Q: What does DFT (r2SCAN) give for a Ga atom (bonded to 5 O at 1.91 to 2.02 Å) in amorphous indium gallium zinc oxide with an atomic ratio of In:Ga:Zn = 1:4:1 (defect-free, quenched sample 5) (remark: such values missed their lab check; a learned potential made the glass)?
A: The C_Q(⁷¹Ga) is 15.8 MHz and the quadrupole asymmetry parameter η is 0.48.

Q: What does DFT (r2SCAN) give for an O atom (bonded to 1 In and 2 Ga; 2.81 Å from the defect) at an O vacancy holding one H (charge +1; as H on metal; the missing O was bonded to 3 Ga; nearest metals Ga at 1.8 Å, Ga at 1.8 Å, Ga at 3.3 Å, Ga at 3.4 Å and Ga at 3.4 Å) in amorphous In-Ga-Zn oxide (In:Ga:Zn = 1:3:2) (remark: such values missed their lab check; a learned potential made the glass)?
A: The ¹⁷O QCC (C_Q) is 5.21 MHz and the quadrupole asymmetry parameter η is 0.47.

Q: What does optB88-vdW//rev-vdW-DF2 give for the reaction SiCl3* → SiCl2* + Cl* on Ru/Si-terminated CsCl-type RuSi(110) precovered with 14.4 Si per nm² (0.97 nm² cell) (remark: the same calculation in rev-vdW-DF2 missed its lab check on clean surfaces' barriers; the surface itself rearranges)?
A: The reverse activation barrier from the separately adsorbed products is 0.74 eV.

Task: estimate the binary-encounter-Bethe (BEB) theory on Hartree-Fock orbitals with an ωB97M-V threshold result for gaseous SiH2MeCl (name: chloro(methyl)silane) (remark: this method missed its lab check).
Answer: total electron ionization (EI) cross-section maximum 9.74 Å²

Task: estimate the r2SCAN ΔSCF on HSE06 geometries result for an O atom (bonded to 3 Zr at 2.06 to 2.11 Å; 3.5 Å from the defect's centre; 4.9 Å into the amorphous ZrO2 from the interface) at interstitial H (charge +1; 5.1 Å into the amorphous ZrO2 from the interface) in a stack of ZrO2 on Al2O3 (both amorphous) (remark: atoms' shifts narrowly missed their lab check; one small model of the interface; includes a wider rearrangement of the stack).
Answer: ΔBE(O 1s) vs. the interior mean of defect-free amorphous ZrO2 0.13 eV

Q: What does RPBE at r2SCAN's lattice give for an O–Si defect pair (O_As–Si_As) in ZB GaAs (charge 0, Cs symmetry, local vibrational mode: the 2nd highest of 6)?
A: The harmonic vibrational frequency (64-site supercell, single k-point) is 397 cm-1.

Q: What does r2SCAN+rVV10//rev-vdW-DF2 give for the surface reaction SiH2I2* → SiH2I* + I* over CoSi(100) (Co/Si termination) at an iPr-dad coverage of 0.6 per nm² (1.56 nm² cell, iPr-dad: 1,4-diisopropyl-1,4-diazabutadiene) (remark: not checked against measurements; an adsorbed state may be short-lived; it may split as it lands; the energy of spin polarization is rev-vdW-DF2's; the slab's lower magnetic state isn't used)?
A: The ΔE of reaction with adsorbates at infinite separation is -0.82 eV.

Task: estimate the HSE06 on r2SCAN geometries result for an O atom (bonded to 4 In at 2.16 to 2.32 Å) in amorphous In-Ga mixed oxide with a molar In-to-Ga ratio of 3:1 (defect-free, quenched sample 6) (remark: such values missed their lab check; a learned potential made the glass).
Answer: ¹⁷O QCC (C_Q) 2.71 MHz

Task: estimate the ωB97X-D3(BJ) result for the activated complex through which SiHCl(CH3)2 and Al(CH3)3 exchange ligands in the gas phase to form SiH(CH3)3 and Al(CH3)2Cl (singlet path).
Answer: distance between the Al and Cl atoms of the bond being made 2.28 Å and Mayer bond order of the developing aluminum–chlorine bond 0.60

Task: estimate the RPBE//rev-vdW-DF2 result for WOCl4 adsorbed on Si-terminated tetragonal WSi2(112) precovered with 12.1 O per nm² (1.24 nm² cell) (remark: the same calculation in rev-vdW-DF2 missed its lab check on clean surfaces; the surface itself rearranges; it may split as it lands; may include a further rebuilding of the surface).
Answer: ΔE_ads (negative for stable adsorption) -0.09 eV

Task: estimate the TASK on r2SCAN+rVV10 geometries result for 2H-WSe2 (P63/mmc) substitutionally doped with sulfur to 6.7×10²⁰ cm⁻³ (2.08% of the selenium sites) (bulk layered crystal, periodic array of neutral dopants, at the undoped r2SCAN+rVV10 lattice, no spin-orbit coupling) (remark: not checked against measurements).
Answer: Ec(0.25 of K→H) − E_CBM in the undoped host 0.096 eV, Δ(E_valley − E_CBM) on doping for the conduction valley at fraction 0.25 from K toward H -0.009 eV, K valley depth below the valence band maximum (undoped host) 0.222 eV and doped-minus-undoped depth of the valence valley at K below the valence band edge 0.013 eV

Q: What does rev-vdW-DF2//r2SCAN+rVV10 give for the reaction O-H* + SiMe3Cl + NH3 → O-SiMe3* + NH3·HCl (first ligand exchange) on hydroxylated α-cristobalite SiO2(101) with 4.9 single silanols per nm² (1.63 nm² cell) (remark: r2SCAN+rVV10 missed its lab check on barriers; a higher saddle may lie on the way; the saddle covers only a later part of the step; the saddle covers only part of the step)?
A: The Eb,rev referenced to the adsorbed products is 1.23 eV.

Q: What does DFT (r2SCAN) give for an H atom (neighbours In at 1.80 Å (which has 4 O), Ga at 1.92 Å (4 O); nearest O at 2.51 and 2.69 Å; H at 2.05 Å) at an O vacancy holding two H (charge 0; as two H on metals; the missing O was bonded to 2 In and 2 Ga; nearest metals Ga at 2.2 Å, Ga at 2.2 Å, In at 2.3 Å, In at 2.8 Å and In at 3.4 Å) in amorphous In-Ga mixed oxide with a molar In-to-Ga ratio of 1:1 (remark: such values missed their lab check, which had only other elements; a learned potential made the glass)?
A: The ²H quadrupole coupling C_Q (eQV_zz/h) is 0.061 MHz and the quadrupole asymmetry parameter η is 0.15.

Task: estimate the rev-vdW-DF2 result for the H2O2/Co(0001) adsorption system (remark: some starts fell apart, so it may be short-lived).
Answer: ΔZPVE on adsorption 0.01 eV, total net Bader charge summed over the adsorbate atoms -0.09 e, adsorption-induced work function shift Δφ for a surface area of 0.85 nm² per adsorbate 0.00 eV and highest harmonic vibrational frequency of the adsorbate 3499 cm-1

Q: What does rev-vdW-DF2 give for an ordered monolayer of the phosphonic acid C6H7O3P (R-PO(OH)2 → RPO3* + H2, R = phenyl) on bare Ir(111) (5.24 molecules per nm², 2 per cell) (remark: not checked against measurements)?
A: The substrate workfunction (WF) before SAM deposition is 5.78 eV.

Q: What does LDA on r2SCAN+rVV10 geometries give for a free-standing (101) film of 8 cation layers cut from polar orthorhombic (Pca21) Hf0.5Zr0.5O2 (polar axis c, Hf and Zr in alternate planes, with 1 × (O replaced by 2 Cl) on each face per 37 Å² cell) (remark: not checked against measurements; includes the effect of the field from its faces' net charge; it may have no barrier to the lower form; only metastable)?
A: The surface excess energy per unit area, averaged over the top and bottom surfaces and referenced to the crystal and free HCl and H2O at 0 K is 0.896 J m⁻² and the ΔE vs. bulk m-phase (P21/c) and free HCl and H2O at 0 K is 300.6 meV per cation.

Q: What does r2SCAN+rVV10 give for a surface Zr atom (bonded to 6 O, and to O of the adsorbate; 1.1 Å below the adsorbate-free surface's top heavy atom) beside the adsorbed product of the step O-H* + Ti(OiPr)4 → O-Ti(OiPr)3* + iPrOH on hydroxylated monoclinic ZrO2(001), with 7.5 bridging OH per nm² (coverage 0.93 per nm²) (remark: the product may have lower forms)?
A: The shortest Zr–O bond is 2.02 Å, the longest Zr–O bond is 2.32 Å and the surface–adsorbate Zr–O bond length is 2.28 Å.

Q: What does LAK on r2SCAN+rVV10 geometries give for γ-InSe (R3m) with As on 2% of the Se sites (3.4×10²⁰ cm⁻³) (bulk layered crystal, periodic array of neutral dopants, site beside 3 In (in its layer's lower half, along z), at the undoped r2SCAN+rVV10 lattice, site symmetry 3m, no spin-orbit coupling) (remark: not checked against measurements; another form is close in energy, and other methods may prefer it)?
A: The M_rms·V_cell for dopant scattering of holes (q = 0.62 Å⁻¹, states 0.27 eV from Ev) is 260 eV Å³.

Task: estimate the B2GP-PLYP-D3(BJ)//ωB97X-D3(BJ) result for dissociative electron ionisation of an isolated AsH2(NiPr2) molecule into AsH(NiPr2)⁺, atomic hydrogen and 2 outgoing electrons (remark: not checked against measurements).
Answer: thermodynamic threshold energy at 0 K 9.01 eV

Task: estimate the RPBE//rev-vdW-DF2 result for Si2H6* dissociation to 2 SiH3* on the Si termination of NbSi2(10-12), precovered with 5.2 I per nm² (1.53 nm² cell) (remark: the layer rearranges into a higher form than its reference, and a lower one may exist; any barrier to entering the layer is left out; no saddle, and the path may rise further).
Answer: barrier along the proposed path, relative to the gas-phase reactant 2.36 eV

Task: estimate the TASK on r2SCAN geometries result for Ti-substituted 3C-SiC (F-43m) at a doping level of 1.5×10²¹ atoms/cm³ (3.12% of Si lattice positions) (periodic array of neutral dopants, at the undoped r2SCAN lattice, no spin-orbit coupling) (remark: not checked against measurements).
Answer: doped-to-undoped conduction band velocity ratio at the filling level for one electron per dopant, corrected for supercell band folding 0.89, unfolded conduction band (CB) weight at the Fermi level for an electron density equal to the dopant density 86 %, projection of the conduction band onto Ti atoms at the Fermi energy for one electron per dopant atom 18 % and projected weight of the undoped conduction band on the atom to be replaced, at the level one electron per dopant would reach 2.3 %

Q: What does DFT (LDA) give for the polar Pca2₁ phase of HfO2 with 6.25 cat.% Sn ((111) film at +2% biaxial strain, one quasi-random Hf30Sn2O64 cell, lowest unconstrained path found for polarization reversal in 32 formula units) (remark: not checked against measurements)?
A: The energy barrier to polarisation reversal, ΔEb is 37.1 meV per formula unit.

Task: estimate the r2SCAN+rVV10 result for perovskite BaZrO3 with 1 Zn for Ba in 8 formula units (stress-free, space group P1) (remark: not checked against measurements).
Answer: effective coordination number (ECN) of zinc 3.9, maximum atomic displacement of Zn relative to its ideal position 1.17 Å, mean distance between zirconium and its coordinating neighbours 2.102 Å, shortest Zr–ligand distance 2.019 Å, effective coordination number (ECN) of zirconium 5.9 and maximum atomic displacement of Zr relative to its ideal position 0.17 Å

Q: What does r2SCAN on HSE06 geometries give for Lu on Hf's site next to interstitial Cu in monoclinic HfO2 (space group P21/c) (charge +1, spin 1/2, about C1 symmetry, nucleus: Cu with 4 O at 1.90 to 1.92 Å and 2 Hf at 2.55 Å, part of the defect and with the most spin)?
A: The Voronoi atomic spin population ρ is 0.564 electrons.

Q: What does rev-vdW-DF2 give for the reaction Ni(Me-amd)2* → Ni(CH3NC(CH3)NCH2)(Me-amd)* + H* on Al/Ni-terminated NiAl(110) precovered with 2.4 Me-amd per nm² (1.64 nm² cell, Me-amd: N,N'-dimethylacetamidinate) (remark: this method missed its lab check on clean surfaces' barriers; an adsorbed state may be short-lived)?
A: The reaction barrier measured from the adsorbed reactant is 1.20 eV.

Q: What does HSE06-D3(BJ)//r2SCAN+rVV10 give for the etch step (*NH)2(*O)SiF + HF(g) → (*NH)2SiF2 + *OH (HF breaking the Si-O back bond, with a neighbouring group of the surface as the proton's relay) on amorphous Si2N2O surface with 1.7 NH2/nm², 3.4 OH/nm² and 3.4 NH/nm² (at the Si that starts bonded to F at 1.59, O at 1.64, N at 1.69 and N at 1.71 Å, whose 1.64 Å bond breaks, 1.18 nm² cell) (remark: not checked against measurements; one patch of a glass that a learned potential made; one site of one small amorphous model; the surface is metastable, as it has a lower form)?
A: The energy of adsorption before reaction (negative = favourable) is -0.91 eV and the E(product) − E(separated reactants) at the best site found is -0.71 eV.

Q: What does PBEsol ΔSCF on r2SCAN+rVV10 geometries give for an N atom (bonded to 2 C and Zr, and to Si of the surface) of intact adsorbed ZrCp(NMe2)3 on a-Si3N4 with 4.3 NH2/nm² and 4.3 NH/nm² (coverage 0.86 per nm²) (remark: not checked against measurements; one small patch, and a learned potential made the glass; the surface is metastable, as it has a lower form; partly dissociated, with a bond stretched by over 18%; a bond of the surface opens)?
A: The N 1s CLS relative to gas-phase ZrCp(NMe2)3 reference (N bonded to 2 C and Zr, mean over 3 atoms) is 0.54 eV.

Task: estimate the harmonic transition-state theory on r2SCAN+rVV10//rev-vdW-DF2 result for the reaction MoH2Cp2* → MoH2(cyclo[CCHCHCHCH])(Cp)* + H* on Mo(110) precovered with 11.4 H per nm² (1.75 nm² cell) (remark: the same calculation in rev-vdW-DF2 missed its lab check on clean surfaces' barriers; an adsorbate's ring lies on the surface, and has nearly left its metal; an adsorbed state may be short-lived; the barrier may be far too high, as the path may not begin at the reactant's lowest pose; may be too fast, as any rise to the separated fragments isn't counted).
Answer: log₁₀ of the forward rate constant kf (s⁻¹) at 200 °C 2.0, log₁₀ of the forward rate constant kf (s⁻¹) at 300 °C 4.0 and log₁₀ of the forward rate constant kf (s⁻¹) at 400 °C 5.4

Task: estimate the HSE06//r2SCAN+rVV10 result for the initially clean α-MoO3(010) surface after adsorption of 1.5 HCl molecules per nm² (1.29 nm² cell) (remark: the slab may be too thin).
Answer: E_vac(modified) − E_vac(unmodified), each relative to the potential deep in the slab 0.01 eV

Task: estimate the rev-vdW-DF2 result for *WO(C6H6) → *W(C6H6) + *O over W(110) (remark: this method missed its lab check; an adsorbate's ring lies on the surface, and has nearly left its metal; the barrier may be far too high, as the path may not begin at the reactant's lowest pose).
Answer: reaction barrier measured from the adsorbed reactant 1.07 eV

Task: estimate the CCSD(T) with measured sublimation enthalpies and rev-vdW-DF2's formation energy of the solid result for the reaction 3 Mo(C6H6)2(g) + SiHCl3(g) + H2(g) → Mo3Si(s) + 6 C6H6(g) + 3 HCl(g).
Answer: ΔHr at 298 K -4.05 eV

Q: What does optB86b-vdW on r2SCAN geometries give for a Mo interstitial defect (Mo_i) in V2N (space group P-31m) (remark: not checked against measurements)?
A: The Mo defect formation energy (reference: elemental bulk Mo) is 6.12 eV.